{"compound": "diffusion of sulfur atoms along the Σ9 coincidence-site-lattice symmetric tilt boundary (114)[1-10] in fcc rhodium", "method": "r²SCAN", "remark": "this method missed its lab check", "migration barrier of the pair of substitutional S and a vacancy on Rh sites (along [1-10]) [eV]": 0.96, "migration barrier of the pair of substitutional S and a vacancy on Rh sites (along [22-1]) [eV]": 1.41, "migration barrier of the S interstitial or interstitialcy (along [1-10]) [eV]": 0.97, "migration barrier of the S interstitial or interstitialcy (along [22-1]) [eV]": 2.50}